Simulation summary

According to DFT-r2SCAN, Cu2Au3Al [Cmmm] has an average interband dielectric loss factor ε″ over the 800–2500 nm band of 29.

At the DFT-r2SCAN level, BaSc2As2O [No. 123] shows an average interband dielectric loss factor ε″ over the 800–2500 nm band of 3.6.

At the DFT-r2SCAN level, LaScZn2Ga2 [No. 164] shows an average interband dielectric loss factor ε″ over the 800–2500 nm band of 24.

According to DFT-r2SCAN, Y2ScAuN [No. 123] has an average interband dielectric loss factor ε″ over the 800–2500 nm band of 18.

According to DFT-r2SCAN, YMgCu2Ge2 [No. 164] has an average interband dielectric loss factor ε″ over the 800–2500 nm band of 15.

At the DFT-r2SCAN level, Pd3Zn [No. 59] shows an average interband dielectric loss factor ε″ over the 800–2500 nm band of 43.

According to r2SCAN+rVV10, Y8GeAs3Te4 [R-3m] has an average interband dielectric loss factor ε″ over the 800–2500 nm band of 2.0.

According to DFT-r2SCAN, La2GaAl2 [No. 12] has an average interband dielectric loss factor ε″ over the 800–2500 nm band of 30.

According to DFT-r2SCAN, V2Co2Au [No. 127] has an average interband dielectric loss factor ε″ over the 800–2500 nm band of 44.

According to r2SCAN+rVV10, PdZr2Se6 [No. 12] has an average interband dielectric loss factor ε″ over the 800–2500 nm band of 8.8.

According to DFT-r2SCAN, Pd6GaSe2 [No. 107] has an average interband dielectric loss factor ε″ over the 800–2500 nm band of 42.

At the DFT-r2SCAN level, NbSnSb [Fmmm] shows an average interband dielectric loss factor ε″ over the 800–2500 nm band of 27.

According to r2SCAN+rVV10, Pd3VTe4 [No. 160] has an average interband dielectric loss factor ε″ over the 800–2500 nm band of 17.

At the DFT-r2SCAN level, Ni3Cu [No. 65] shows an average interband dielectric loss factor ε″ over the 800–2500 nm band of 33.

According to DFT-r2SCAN, Ti5C4O [No. 71] has an average interband dielectric loss factor ε″ over the 800–2500 nm band of 21.

At the DFT-r2SCAN level, YSc2PdO [No. 123] shows an average interband dielectric loss factor ε″ over the 800–2500 nm band of 23.

According to DFT-r2SCAN, Zr2NbBi [No. 123] has an average interband dielectric loss factor ε″ over the 800–2500 nm band of 30.

According to DFT-r2SCAN, Hf8ON2 [No. 12] has an average interband dielectric loss factor ε″ over the 800–2500 nm band of 29.

At the DFT-r2SCAN level, Ti2Cu3Ga3 [No. 47] shows an average interband dielectric loss factor ε″ over the 800–2500 nm band of 29.

According to DFT-r2SCAN, DyV6Sn6 [No. 191] has an average interband dielectric loss factor ε″ over the 800–2500 nm band of 38.

At the DFT-r2SCAN level, LaOsSi [No. 129] shows an average interband dielectric loss factor ε″ over the 800–2500 nm band of 17.

At the r2SCAN+rVV10 level, La2SbTe [R-3m] shows an average interband dielectric loss factor ε″ over the 800–2500 nm band of 0.40.

At the DFT-r2SCAN level, Sr2RhPt [No. 38] shows an average interband dielectric loss factor ε″ over the 800–2500 nm band of 12.

According to DFT-r2SCAN, Sc3AlO [No. 63] has an average interband dielectric loss factor ε″ over the 800–2500 nm band of 20.